## SrAgTeF (101) surface (P4/nmm), top layer Te, then AgF, from the bulk band edges
DFT-r2SCAN results
EA: 3.3 eV

## Te4O9 (0001) surface (R-3), top layer 3 O, then 3 Te, 3 O and 3 O, from the bulk band edges
r²SCAN+rVV10 results
EA: 4.1 eV